Calculated properties

## Al2In2PSb3 (space group R3m)
HSE06 results
theoretical minimum vertical band gap: 0.338 eV
hole effective mass (harmonic mean over directions): 0.146 mₑ

## SrInClBr2 (space group P21/m), +2.4% biaxial strain in the (001) plane, other dimensions held
HSE06 results
theoretical minimum vertical band gap: 3.858 eV

## NbAs2 (space group C2/m)
r2SCANh+SOC results
remark: doubtful
theoretical minimum vertical band gap: 0.422 eV

## Al2B3N5 (space group I-4m2)
HSEsol results
theoretical minimum vertical band gap: 4.541 eV

## TiHfO4 (space group Pmn21)
r²SCAN results
theoretical minimum vertical band gap: 1.941 eV

## Al2PSb (space group Pmc21), +2.4% uniaxial strain along [001]
HISS results
theoretical minimum vertical band gap: 1.758 eV

## CN (space group Pnnm)
HSE06 results
theoretical minimum vertical band gap: 6.126 eV

## Al4GaSb5 (space group I-4)
evGW0@r2SCAN results
theoretical minimum vertical band gap: 2.198 eV
observed: Al0.8Ga0.2Sb (alloy, F-43m): band gap = 1.49 eV (300 K, cast ingot, p-type 8.6e17 to 2.8e18 cm-3, optical)

## PdAg2F3Br (space group Amm2)
DD-RSH-CAM results
theoretical minimum vertical band gap: 3.676 eV

## BeCsAs (space group P63/mmc)
PBEsol results
theoretical minimum vertical band gap: 0.655 eV

## InLiRbCsH6 (space group P3m1), (0001) in-plane biaxial strain of -1.6%
LDA results
theoretical minimum vertical band gap: 1.416 eV

## CdLaMg2P3 (space group P63/mmc)
r2SCAN+SOC results
theoretical minimum vertical band gap: 1.475 eV

## InGa2B2P5 (space group Cm)
PBEsol results
remark: doubtful: the gap is so narrow that the bands may be crossed or inverted
theoretical minimum vertical band gap: 0.048 eV

## CdHgZn2Se4 (space group P-42m)
HSE06 results
theoretical minimum vertical band gap: 1.278 eV

## chalcopyrite MgGeAs2, at 2 GPa
HISS+SOC results
theoretical minimum vertical band gap: 1.985 eV

## GaSnAgF6 (space group P312), keeping the NaSnGaF6 lattice
HSE06 results
theoretical minimum vertical band gap: 4.611 eV